DFT results

Crystal & Symmetry & Case & Functional & Remark & Result \\
\hline
tetragonal Y$_4$HfRh$_5$ (110) & #123 & 9.4 Å thick layer & hybrid DFT (HSE06) & - & work function φ 3.60 eV \\
rhombohedral Co$_2$Pd$_3$Ni$_2$ (11$\bar{2}$0) & #160 & 3.9 Å thick layer & DFT-PBEsol & - & density of electronic states g(E) within roughly 0.2 eV on either side of the Fermi level 1.500 states/eV per atom; electron spin polarization in an energy window around E$_F$ -73.01 %; maximum spin magnetic moment on a single atom 2.122 μ_B \\
ZrSnS3Se & Imm2 & neutral Se vacancy, 24-atom cell, from the pure elements & DFT (r2SCAN) & - & formation enthalpy 1.98 eV \\
orthorhombic La$_2$Rh$_2$In & #64 & - & DFT-PBEsol & - & formation energy from the elements -0.68 eV/atom \\
trigonal Pt$_2$Bi$_3$Te & #147 & Br$_{\mathrm{Te}}$ center, on 1 of 6 sublattice sites & PET-MAD-S 1.6 (machine-learned potential) & - & energy of substitution 0.52 eV \\
monoclinic Mg$_4$La$_6$BC & #12 & - & DFT (r2SCAN) & - & E$_{mix}$ (ref. Mg$_2$La$_3$C and Mg$_2$La$_3$B, both Cmmm) 1.224 meV/atom \\
MnFeAl2 & I-4m2 & (100) surface, 7.2 Å film & hybrid DFT (HSE06) & - & net magnetization 1.52 μB/atom \\
tetragonal KSb$_4$F$_{13}$ & #82 & V$_{\mathrm{Sb}}$ (q = 0) center, 36-site supercell, all Δμ = 0 relative to the elemental phases & DFT (LDA) & doubtful: it includes the strain energy of another functional's geometry & formation enthalpy 4.99 eV \\